orthorhombic TaNbMn (#74), in the ferromagnetic phase | mBEEF | density of states N(E) averaged over approximately EF ± 0.4 eV: 0.827 states/eV per atom | electron spin polarization in an energy window around EF: 18.40 % | maximum spin magnetic moment on a single atom: 1.667 Bohr magnetons
rhombohedral ordered Sn1.5Si1.5C4 (#160), under an applied pressure of 1.5 GPa | GGA-PBEsol | density of states N(E) averaged over approximately EF ± 0.4 eV: 0.056 states/eV per atom
V2MnPd9 (P4/mmm) | r²SCAN | density of states N(E) averaged over approximately EF ± 0.4 eV: 0.888 states/eV per atom | electron spin polarization in an energy window around EF: 36.55 % | Hill shear modulus: 73.94 GPa | E_Hill: 194.1 GPa | elastic stiffness c11: 231.8 GPa | elastic stiffness c12: 147.5 GPa
trigonal Ni9AuSn2 (#164) | HSE12s | density of states N(E) averaged over approximately EF ± 0.4 eV: 0.578 states/eV per atom
tetragonal La4ZnCdAs8 (#121), under uniaxial strain of +0.5% in the [100] direction | r²SCAN | density of states N(E) averaged over approximately EF ± 0.4 eV: 0.232 states/eV per atom | ΔE vs. the undeformed cell: 0.244 meV atom⁻¹ | stress along the uniaxial loading direction (positive for tension): 0.612 GPa
tetragonal Ti2FeNi9 (#123) | HSE | density of states N(E) averaged over approximately EF ± 0.4 eV: 0.237 states/eV per atom | electron spin polarization in an energy window around EF: -9.36 % | maximum spin magnetic moment on a single atom: 3.580 Bohr magnetons
TaAs2BiO10 (Fmm2), at 8 GPa | GGA-PBEsol | density of states N(E) averaged over approximately EF ± 0.4 eV: 0.196 states/eV per atom
hexagonal MgCdCu3Sn (#186), constrained to the MgCdCu3Ga lattice | HSE12 | density of states N(E) averaged over approximately EF ± 0.4 eV: 0.194 states/eV per atom
tetragonal Zr3Sn (#82) | BEEF-vdW | density of states N(E) averaged over approximately EF ± 0.4 eV: 1.093 states/eV per atom
monoclinic Mg2NbO3 (#12) | vdW-DF-C09 (remark: doubtful: a missing or small moment may come from starting with too little spin, or none) | density of states N(E) averaged over approximately EF ± 0.4 eV: 0.334 states/eV per atom
tetragonal CeCoSb2 (#129), magnetic moments in a 90° spiral | GGA-PBEsol | density of states N(E) averaged over approximately EF ± 0.4 eV: 1.797 states/eV per atom | maximum spin magnetic moment on a single atom: 0.815 Bohr magnetons | energy referenced to the solution from a parallel initial spin alignment: 60.51 meV per Co atom
trigonal Hf10Al6N (#162) | MS-B86bl | density of states N(E) averaged over approximately EF ± 0.4 eV: 0.744 states/eV per atom
B19 TiPd | LDA | density of states N(E) averaged over approximately EF ± 0.4 eV: 1.162 states/eV per atom
Ti4SnSe6Te4 (P3m1), on the lattice of Hf4SnSe6Te4 | r2SCAN+rVV10 | density of states N(E) averaged over approximately EF ± 0.4 eV: 0.497 states/eV per atom
orthorhombic Au2Cu (#65) | LAK | density of states N(E) averaged over approximately EF ± 0.4 eV: 0.265 states/eV per atom
monoclinic Ir8Ni3 (#12), under an applied pressure of 5 GPa | WC | density of states N(E) averaged over approximately EF ± 0.4 eV: 1.173 states/eV per atom
monoclinic MoWO5 (#15) | TASK | density of states N(E) averaged over approximately EF ± 0.4 eV: 0.424 states/eV per atom
trigonal TiW2CrN4 (#156), -3.6% equibiaxial strain in (0001) | GGA-PBEsol | density of states N(E) averaged over approximately EF ± 0.4 eV: 0.460 states/eV per atom | ΔE vs. the undeformed cell: 64.61 meV atom⁻¹ | average of the two in-plane principal stresses (tension taken as positive): -31.97 GPa
orthorhombic Ru5Al6 (#71) | optB88-vdW | density of states N(E) averaged over approximately EF ± 0.4 eV: 0.722 states/eV per atom
rhombohedral Ta3Nb4C2N5 (#160), under an applied pressure of 4 GPa | TASK | density of states N(E) averaged over approximately EF ± 0.4 eV: 0.342 states/eV per atom
hexagonal Co6ZrSi4 (#187) | LDA | density of states N(E) averaged over approximately EF ± 0.4 eV: 0.647 states/eV per atom
orthorhombic W3TaS6Te2 (#44) | r2SCAN-L | density of states N(E) averaged over approximately EF ± 0.4 eV: 0.320 states/eV per atom
trigonal Ba3Ta2CrO9 (#164), under uniaxial strain of +1% in the [0001] direction | HSE | density of states N(E) averaged over approximately EF ± 0.4 eV: 0.107 states/eV per atom | electron spin polarization in an energy window around EF: -90.06 % | maximum spin magnetic moment on a single atom: 2.449 Bohr magnetons
orthorhombic Fe2NiPtGe8 (#71) | HSE | density of states N(E) averaged over approximately EF ± 0.4 eV: 0.156 states/eV per atom | electron spin polarization in an energy window around EF: 38.15 % | maximum spin magnetic moment on a single atom: 1.562 Bohr magnetons
orthorhombic La3Ag2NiGa2Sn (#46) | GGA-PBEsol | density of states N(E) averaged over approximately EF ± 0.4 eV: 0.680 states/eV per atom | energy difference ΔE with respect to the Amm2 ordered configuration: 3.046 meV atom⁻¹
Ca2LaAg2Al7 (R-3m) | AM05 | density of states N(E) averaged over approximately EF ± 0.4 eV: 0.413 states/eV per atom
tetragonal AuGaF5 (#85) | HSE06+D3(BJ) (remark: doubtful: differences from other cells or methods may come from unequal k-meshes, smearings or other settings) | density of states N(E) averaged over approximately EF ± 0.4 eV: 0.087 states/eV per atom
monoclinic Ga8Si3GeO4 (#5), +1.5% equibiaxial strain in (100) | optPBE-vdW | density of states N(E) averaged over approximately EF ± 0.4 eV: 0.113 states/eV per atom
monoclinic Mo2Re2SSe7 (#8), under uniaxial strain of -1.6% in the [001] direction | r2SCAN+D3(BJ) | density of states N(E) averaged over approximately EF ± 0.4 eV: 0.186 states/eV per atom | ΔE vs. the undeformed cell: 2.464 meV atom⁻¹ | stress along the uniaxial loading direction (positive for tension): -2.475 GPa
monoclinic TiNiAl6 (#5), under uniaxial strain of -2.4% in the [100] direction | OFR2 | density of states N(E) averaged over approximately EF ± 0.4 eV: 0.396 states/eV per atom
triclinic Co4Pt6Ni2CuAu3 (#1) | HSE | density of states N(E) averaged over approximately EF ± 0.4 eV: 0.301 states/eV per atom | electron spin polarization in an energy window around EF: -18.58 % | maximum spin magnetic moment on a single atom: 2.284 Bohr magnetons
Ba3TaTi2O9 (P-3m1) | GGA-PBEsol | density of states N(E) averaged over approximately EF ± 0.4 eV: 0.210 states/eV per atom